Simulation summary

Calculations on a layer of adsorbed C₆H₆ on aluminum-terminated Al₃Ti (110) (periodic surface cell of 1.4 square nanometres) with RPBE//rev-vdW-DF2 (remark: not checked against measurements) yield a ΔE_ads per adsorbate (mean, 0.7 nm^-2, negative = exothermic) of 0.19 eV, a ΔE_ads per adsorbate (mean, 1.4 nm^-2, negative = exothermic) of 0.21 eV and a ΔE_ads per adsorbate (mean, 2.1 nm^-2, negative = exothermic) of 0.22 eV.

Calculations on Zr substituting for Al at the Σ9 (221)[1-10] symmetric tilt grain boundary in CsCl-type NiAl (one Zr atom per 0.25 nm² of boundary, pulled along its normal at 0 K with the lateral lattice held, 56-site bicrystal 4.0 Å across at its narrowest with boundaries 14 Å apart, strain counted from the clean bicrystal's length, tension positive) with RPBE (remark: a lower structure of the boundary may exist; not fully relaxed) yield a normal stress σ at a strain of 26.25% of 12.8 GPa and a normal stress σ at a strain of 27% of 12.6 GPa.

Calculations on CaNiH₃ (space group Pm3̄m) (r2SCAN-optimized geometry) with PBEsol + Boltzmann transport with a constant mean free path (remark: the same calculation in r2SCAN missed its lab check) yield an apparent carrier concentration from the magnitude of the mean Hall coefficient at 295 K of 4.00 ×10²² cm⁻³ and a μ_Hall/ℓ (T = 295 K, MFP ℓ in nm) of 1.18 cm²/(V s).

With optB88-vdW//rev-vdW-DF2, we obtain for CH₃N(C)CHCH(O)N(CH)CH₃* → CH₃N(C)CH(O)CHN(C)CH₃* + H* on Co(0001) (remark: the same calculation in rev-vdW-DF2 missed its lab check) a forward activation barrier from the adsorbed reactant of 0.19 eV.

Calculations on the gas-phase reaction RuCp2 + SiF(OSiH3)3 → RuCpF + Si(OSiH3)3(cyclo[CHCHCHCHCH]) (second reactant: a molecular model of a fluoride; surface modeled: silica) with r2SCAN-D4//ωB97X-D3(BJ) (remark: not checked against measurements) yield a H(TS) − ΣH(isolated starting reactants) at 298 K for step 1 of 2 on the singlet path of 210.6 kJ/mol.

With r²SCAN, we obtain for an aluminum antisite on the nitrogen site (Al_N) in AlN (most favourable atomic arrangement for each defect charge) (remark: not checked against measurements) an Ω_rel at q = 0 of 20.4 Å3, a rate of change of formation energy with (001) in-plane biaxial tensile strain at charge 0 of -317 meV/% and a strain coefficient of the formation energy for uniaxial stress along [100], tension positive, charge state q = 0 of -113 meV/%.

With HSE06-D3(BJ)//r2SCAN+rVV10, we obtain for the reaction Br* + H* → HBr(g) (recombinative desorption) at two neighbouring rebonded atoms at a step's foot (Si-Br and Si-H) on Si(001)-(2×1):H surface with SB steps of the rebonded type, bare only at the reaction site (4.73 nm² simulation cell) (remark: not checked against measurements) an overall reaction energy, products separated of 3.28 eV, a reaction energy ΔE before by-product desorption, products adsorbed of 2.92 eV and an E_des of the gaseous product of 0.36 eV.

Calculations on Ti3AlC2 (space group P63/mmc) (r2SCAN structure) with r2SCAN + Boltzmann transport with a constant mean free path (remark: this method missed its lab check; so anisotropic that a polycrystal's value can lie far from the mean) yield an ordinary RH at 295 K (H ∥ a, low-field limit, negative if electron-like) of 4.06 ×10⁻¹⁰ m³/C, a low-field ordinary Hall coefficient RH at 295 K for B ∥ c of 3.39 ×10⁻¹⁰ m³/C and an ordinary RH at 295 K (low-field limit, directional average, negative if electron-like) of 3.84 ×10⁻¹⁰ m³/C.

Calculations on a rhodium dopant on a hafnium site (Rh_Hf) in baddeleyite-type HfO₂ (total spin moment of 1 μB in the -2 charge state and 0 μB in the -3 charge state, with a metastable structure in the -2 charge state) with HSE06 yield an E(2−/3−) - E_VBM of 4.18 eV and an E_CBM - E(2−/3−) of 1.54 eV.

Calculations on COOH* → COH* + O* on Mo(321) with rev-vdW-DF2 (remark: this method missed its lab check) yield a forward activation barrier from the adsorbed reactant of 0.56 eV.

Calculations on a complex of a carbon dopant on an oxygen site and a carbon dopant on an oxygen site (C_O–C_O) in HfZrO₄ (space group Pc) (polar orthorhombic phase, Hf and Zr in alternate (001) planes, charge 0, at a 4-fold site of O, C1 symmetry, atom: the other of the defect's two C, with 1 C, 2 Zr and 2 Hf as neighbours) with r²SCAN yield an Einstein frequency along the stiffest axis (all other atoms fixed) of 1047 cm⁻¹, a single-atom vibrational frequency along the axis of intermediate stiffness with all other atoms frozen of 721 cm⁻¹ and an Einstein wavenumber along the softest principal axis (all other atoms fixed) of 415 cm⁻¹.

With DD-r2SCAN, we obtain for an interstitial fluorine atom (Fᵢ) in monoclinic ZrO₂ (space group P2₁/c) (total spin moment of 2 μB in the +1 charge state and 1 μB in the 0 charge state, with a metastable structure in the 0 charge state) (remark: the same atoms are lower as another defect; such values missed their lab check) a 1D effective phonon energy ħΩ, charge +1, +1/0 CCD of 33 meV, an E_rel (q = 0, from the q = +1 geometry) of 1.61 eV, a Huang–Rhys factor on the q = 0 potential energy surface, starting from the q = +1 structure of 41, a 1D effective phonon energy ħΩ, charge 0, +1/0 CCD of 36 meV and a PL FWHM (0 K, electron capture, initial charge +1) of 0.61 eV.